Calculated properties

Formula, System, Method, Remark, Result
B at the coincidence-site interface formed by Ir(111) and wurtzite-type AlN(000-1) with N termination, "one impurity atom per 0.77 nm², near-coincidence match of 4:3 surface cells, in-plane rotation 30°, misfit accommodated by straining AlN 1% and 1%", r2SCAN, "not checked against measurements; an idealized interface, with no sites tried inside the AlN", "segregation energy at the most stable site, relative to an interstitial site in bulk Ir (negative = favorable segregation) -1.36 eV"
single-layer PtSe2 stacked on polar single-layer CuBiP2S6, "√3×√3 PtSe2 on the Cu side of the 1×1 polar layer, rotated 30°, polar layer strained to match and polarized toward the interface", rev-vdW-DF2, not checked against measurements, E_v vs. top-surface vacuum level -5.695 eV; E_CBM w.r.t. the vacuum above the top surface -4.548 eV
monoclinic (P21/c) ZrO2 with Sr on 3.12% of the cation sites and Ta on 6.25% of the cation sites, "stress-free, one quasi-random Zr29Ta2SrO64 cell", PBEsol, not checked against measurements, energy relative to the polar orthorhombic Pca2_1 phase -47.0 meV per formula unit
amorphous In-Ga-Zn oxide (In:Ga:Zn = 1:4:1), "O atom (bonded to 2 Ga and 1 Zn; to 2 Ga and 2 Zn without the defect; 1.90 Å from the defect) at an O vacancy holding two H (charge +2; as one H on metal and a hydroxyl; the missing O was bonded to 1 In, 1 Ga and 1 Zn; nearest metals Ga at 2.1 Å, Zn at 2.2 Å, In at 2.7 Å, Ga at 2.8 Å and Zn at 3.1 Å)", LAK on r2SCAN geometries, such values missed their lab check; a learned potential made the glass, C_Q(¹⁷O) 4.34 MHz